Calculated properties

We ran PBE+D3(BJ) on Ba₂SrSn₃O₉ (P3̄m1, No. 164) and found that its E_form is -2.28 eV atom⁻¹.